DFT results

Sc4RuCu2In (R-3m) | r²SCAN | imaginary part of the interband dielectric function at 0.5 eV: 85 | imaginary part of the interband dielectric function at 0.75 eV: 50 | imaginary part of the interband dielectric function at 1 eV: 23 | imaginary part of the interband dielectric function at 1.25 eV: 13 | imaginary part of the interband dielectric function at 1.5 eV: 11 | imaginary part of the interband dielectric function at 2 eV: 14
CsAgPb2F8 (P2/m) | r²SCAN | magnetization M: 0.00 μB/atom
Au6GaBi (P4/mmm) | r²SCAN | absorption cross section per particle volume (C_abs/V) for a small sphere immersed in water, 400 to 700 nm: 16 μm²/μm³ | absorption cross section per particle volume (C_abs/V) for a small sphere immersed in water, 700 to 1350 nm: 3.1 μm²/μm³
Pd3InP (P1) | r²SCAN | imaginary part of the interband dielectric function at 3 eV: 12 | imaginary part of the interband dielectric function at 5 eV: 7.1